Calculated properties

Crystal; Case; Functional; Remark; Thermodynamic charge-state transition energy (-1/-2) measured from the valence band top of 4H-SiC [eV]; Energy of the 4H-SiC CBM above the -1/-2 transition level [eV]; (-1/-2) charge transition level above the a-SiO2 VBM [eV]; Depth of the (-1/-2) defect level below the conduction band edge of amorphous SiO2 [eV]
C_Si near the interface of SiO2 with the polar (0001) and (000-1) faces of 4H-SiC; 0.8 Å into the 4H-SiC from interface 1, the Si face, (0001), of 4H-SiC against SiO2, at a site bonded to 3 C + 1 O; DFT-HSE06; "one site in one model; a metastable level; not converged with the cell's size; this method missed its lab check"; 2.97; 0.17; 5.14; 2.33